First-principles data

## MgCd3Te4 [Amm2]
HSE06 with independent particles, at long wavelengths results
HSE06 independent-particle birefringence in the long-wavelength limit: 0.003
zero-frequency refractive index n(0) from HSE06 bands in the IPA: 2.49

## La₃Mg₇In₄(1 1 2) surface [C2/m, monoclinic]
r2SCAN+rVV10 results
WF: 3.68 eV